First-principles data

Task: estimate the scalar-relativistic r2SCAN result for the calcium–mercury neutral-atom pair in isolation (lowest-energy electronic state found).
Answer: highest occupied orbital energy (1.3 Å apart) -3.52 eV, highest occupied orbital energy (1.4 Å apart) -3.34 eV, highest occupied orbital energy (1.5 Å apart) -3.16 eV, highest occupied orbital energy (1.6 Å apart) -2.98 eV, highest occupied orbital energy (1.8 Å apart) -3.41 eV and highest occupied orbital energy (2 Å apart) -3.18 eV

Q: What does r2SCAN+rVV10 give for the reaction O-H* + Ru(acac)3 → O-Ru(acac)2* + Hacac (Ru(acac)3 = tris(acetylacetonato)ruthenium) on amorphous WO₃ with an OH density of 4.1 nm⁻², as a model of native W oxide (1.46 nm² supercell) (remark: an unconfirmed saddle; one patch of a glass that a learned potential made)?
A: The lower bound on the transition state's imaginary frequency is 55 cm-1 and the zero-point correction to the transition-state energy (relative to the separated reactants) is 0.09 eV.

Q: What does r2SCAN give for interstitial O in amorphous In-Ga-Zn oxide (In:Ga:Zn = 3:2:1) (at a site where it rests at charge 0 as a peroxide ion, with O bonded to In at 2.13 Å, and O bonded to In at 2.26 Å, In at 2.36 Å, In at 2.37 Å, Fermi level at the conduction band minimum, against ½O2) (remark: a learned potential made the glass; not checked against measurements, and a related check on crystals missed; one site in one model)?
A: The formation energy (charge 0) is 0.42 eV and the formation energy (charge -2) is -0.50 eV.

Q: What does HSE06 give for Ta_{Sn} in alpha-stannous oxide (space group P4/nmm, #129)?
A: The distance from the Ta atom to its nearest neighbour, O (charge +2) is 1.94 Å, the displacement of the Ta atom from the lattice site (charge +2) is 0.32 Å, the distance from the Ta atom to its nearest neighbour, O (charge +1) is 1.95 Å and the displacement of the Ta atom from the lattice site (charge +1) is 0.45 Å.

Q: What does DD-PBE0 on HSE06 geometries give for Sb_{Hf} in ordered Hf₀.₅Zr₀.₅O₂ (space group Pc, #7) (polar orthorhombic phase, Hf and Zr in alternate (001) planes, charge -2, spin 1/2, about C1 symmetry, nucleus: Zr with 7 O at 2.13 to 2.35 Å, with the most spin) (remark: not checked against measurements; this charge is never the stable one; a lower, rearranged state exists; the sign means little, as η is near 1)?
A: The quadrupole coupling eQVzz/h of ⁹¹Zr is -24.6 MHz.

Q: What does r2SCAN give for an O atom (bonded to 2 In and 1 Ga; 3.60 Å from the defect) at an O vacancy (charge 0; the missing O was bonded to 2 In and 2 Ga; nearest metals Ga at 1.5 Å, In at 1.9 Å, In at 2.3 Å, Ga at 2.5 Å and Ga at 3.4 Å) in a-InGaO (In:Ga = 1:2) (remark: not checked against measurements; a learned potential made the glass; with the core hole its sign may differ)?
A: The initial-state O 1s binding-energy shift (relative to its element's mean in the defect-free film) is -0.40 eV and the initial-state O 1s binding-energy shift (relative to the same atom without the defect) is 0.18 eV.

Task: estimate the HSE06 on r2SCAN geometries result for an extra K atom in organosilicate glass (SiCOH) with one methyl group to each Si (charge +1, mean over cells) (remark: not checked against measurements; the glass is a bond-switching model).
Answer: barrier to migrate 10 Å from its lowest site 0.56 eV

Task: estimate the r2SCAN+rVV10 result for polar orthorhombic Hf₀.₅Zr₀.₅O₂ (space group 29) with cation-site Mg at 3.12% and compensating O vacancies on 1.56% of the O sublattice ((111)-oriented film at -1% epitaxial strain, biaxial, one Zr₁₆Hf₁₅MgO₆₃ special quasirandom structure, uniform switching through the Pbcm phase, oxygen ions passing through the cation planes).
Answer: mean travel of the anions relative to the cations 0.686 Å and effective charge of an anion over its travel -2.00 e